Compound; Symmetry; Functional; Remark; Energy of mixing from ScSe and ScTe in the Fm-3m structure [meV/atom]
cubic ordered ScTe0.25Se0.75; Pm-3m, #221; LDA; doubtful: it includes the strain energy of another functional's geometry; 52.09